K2NaGaH6 (potassium sodium gallium hydride) (Fm-3m, cubic)
functional: r²SCAN
remark: doubtful: the cell and its end members may not have kept one structure
energy of mixing ΔE_mix (reference states: K3GaH6 and Na3GaH6, both in space group Fm-3m): -74.63 meV atom⁻¹

Al32P20SiAs11 (Cm)
functional: r²SCAN
lattice parameter a: 13.60 Å
lattice constant b: 15.62 Å
lattice parameter c: 12.91 Å

ordered AlAs0.5Sb0.5 (Amm2, orthorhombic)
functional: TASK
computed band gap: 0.0 eV

intermetallic Ta3RhCo8 (P2/m, monoclinic), Ti_Ta (next to 10 Co and 2 Rh), site fraction 1/6
functional: r²SCAN
lattice parameter a: 5.132 Å
lattice constant b: 3.622 Å
lattice parameter c: 8.104 Å
doped-site bond distance d_avg, averaged over the 12 nearest neighbours: 2.557 Å
ΔV_atom/V_atom: -0.767 %

Sb4STe5 (C2/m), sheet, 2 layers
functional: rSCAN
ionization energy: 4.9 eV

ordered Ga0.75Al0.25As (R3m, rhombohedral), neutral V_As (site 7 of 8), 48-atom simulation cell
functional: PBEsol
computed E_gap (HOMO-LUMO): 0.000 eV

C1 Hf1 N2 Nb3 (Imm2, orthorhombic), (010) face, 11.1 Å slab
functional: r2SCAN+rVV10
surface energy σ: 2.1 J/m2

Sr3Ta2TiO9 (P-3m1), neutral Ta vacancy, 30-atom cell, from the pure elements
functional: TM
remark: doubtful: it includes the strain energy of another functional's geometry
formation energy E_f: 5.2 eV

VSe2, sheet
functional: r²SCAN
EA: 5.3 eV

intermetallic MoCuAl4 (P4/mmm, tetragonal), (101) face, 13.5 Å slab
functional: PET-OMAD-S (machine-learned potential)
remark: doubtful: the cells may differ in a second way, such as a distortion that only some of them made, so their differences needn't come from the stated change
surface energy σ: 0.8 J/m2

CrNiGe (chromium nickel germanide) (Cmcm, orthorhombic)
functional: r²SCAN
density of electronic states g(E) within roughly 0.4 eV on either side of the Fermi level: 0.479 states/eV per atom
maximum site-projected spin moment: 3.031 μ_B

intermetallic Sr3Al2Sn2 (Immm, orthorhombic), (100) face, 8.9 Å slab
functional: HSE06
E_vac − EF: 3.4 eV